crystal, space group, system, theory, average nearest-neighbor distance [Å], distance between the top and bottom atomic planes of the slab [Å], separation of the closest pair of atoms [Å]
rhombohedral Mg4TeSe3, R3m, "(11-20) facet, 8.7 Å film", PBE, 2.566, 7.456, 2.514